First-principles data

| Formula | Case | Theory | Remark | Result |
|---|---|---|---|---|
| alpha-quartz silica | Pb incorporated on the Si sublattice, charge +1, spin 1/2, about C1 symmetry, nucleus: O with 2 Si at 1.59 to 1.64 Å, 2.54 Å from the atom with the most spin | r2SCAN on HSE06 geometries | HSE06, which gave the structure, may spread the hole too far; in a test radical the isotropic part was over 25% off the all-electron value | a_iso(¹⁷O) -12.0 MHz; b(¹⁷O) in A∥ = a + 2b -15.3 MHz |
| monoclinic hafnium oxide | Ru incorporated on the Hf sublattice, charge +2, spin 1, about C1 symmetry, nucleus: O with 1 Ru at 2.11 Å, 3 Hf at 2.21 to 2.29 Å and 2 O at 2.38 to 2.39 Å, 2.11 Å from the atom with the most spin | HSE | - | a_iso(¹⁷O) 2.88 MHz; b(¹⁷O) in A∥ = a + 2b 5.60 MHz; quadrupolar coupling constant χ of oxygen-17 -7.34 MHz; η_EFG 0.10; Voronoi atomic spin population ρ -0.044 electrons; s contribution to the site's PAW-sphere spin magnetisation -0.001 electrons |